monoclinic ordered Ga0.5Al1.5O3 [Cm] by DFT-PBE → formation energy -2.72 eV/atom
SnGe5Si10 [P1] by PET-MAD-S 1.6 (machine-learned potential) → formation energy 0.04 eV/atom
In2GaAlO6 [P-6m2] by DFT (LDA) (remark: doubtful: it includes the strain energy of another functional's geometry) → formation energy -2.30 eV/atom
Sr2TiSnO6 [P4/mmm] by DFT (r2SCAN) → formation energy -2.98 eV/atom
triclinic La3GeI5 [P-1] by PET-OMAD-S (machine-learned potential) → formation energy -1.31 eV/atom
orthorhombic HfZrNb3N5 [Imm2] by PET-OMat-S (machine-learned potential) → formation energy -1.30 eV/atom
Ru2Cu [I4/mcm] by DFT (LDA) (remark: doubtful: it includes the strain energy of another functional's geometry) → formation energy 0.48 eV/atom
hexagonal Sn3MoSe8 [P-6m2] by LAK (remark: doubtful: it includes the strain energy of another functional's geometry) → formation energy -0.08 eV/atom
Ge2BiSb3Te8 [C222] by optB88-vdW → formation energy 0.00 eV/atom
trigonal Au3In4Sn2 [P-3m1], P-3m1-type order, 67% pairs of dissimilar atoms by PET-OMat-S (machine-learned potential) → formation energy -0.22 eV/atom
trigonal ordered Ga0.5Al0.5N [P3m1] by DFT (r2SCAN) (remark: doubtful: it includes the strain energy of another functional's geometry) → formation energy -1.17 eV/atom
Mg2CdO3 [P-3m1] by DFT-PBEsol → formation energy -2.20 eV/atom
orthorhombic NaLaPb2O6 [Amm2] by SevenNet-0 (machine-learned potential) → formation energy -1.57 eV/atom
hexagonal CaAgAs [P6_3/mmc] by DFT-PBE → formation energy -0.75 eV/atom
tetragonal Pb3Sn2Se2Te3 [I4mm] by DFT-PBEsol (remark: doubtful: it includes the strain energy of another functional's geometry) → formation energy -0.41 eV/atom
cubic silver(I) metaphosphate [Fd-3m] by DFT (r2SCAN) → formation energy -1.31 eV/atom